{"formula": "Li2CaI4", "sg": "C2/m", "xc": "PET-OMat-S (machine-learned potential)", "formation energy [eV/atom]": -1.50}
{"formula": "rock-salt carborundum", "sg": "Fm-3m", "xc": "DFT-LDA", "formation energy [eV/atom]": 0.41, "expt.": "SiC (β, cubic, F-43m): formation enthalpy = -0.337 eV/atom (298 K)"}
{"formula": "LiRhPdZn", "sg": "F-43m", "xc": "optB88-vdW", "formation energy [eV/atom]": -0.40}
{"formula": "Mg2HgZnTe4", "sg": "Pmm2", "xc": "mBEEF", "formation energy [eV/atom]": -0.70}
{"formula": "Sc6S2Se2Te5", "sg": "C2/m", "xc": "r²SCAN", "remark": "doubtful: it includes the strain energy of another functional's geometry", "formation energy [eV/atom]": -1.66}
{"formula": "WRh2Ni", "sg": "I4/mmm", "xc": "AM05", "formation energy [eV/atom]": -0.20}
{"formula": "MnPt2Ga", "sg": "P4/mmm", "xc": "r²SCAN+rVV10", "remark": "not the ground state; doubtful: it includes the strain energy of another functional's geometry", "formation energy [eV/atom]": -0.69}
{"formula": "BeZnGe2P2As2", "sg": "P1", "xc": "r²SCAN", "formation energy [eV/atom]": -0.27}